Task: estimate the r2SCAN meta-GGA result for rhombohedral NiCu<sub>3</sub> (space group R-3m) (remark: doubtful: it includes the strain energy of another functional's geometry).
Answer: ΔH<sub>f</sub> 0.0 eV per atom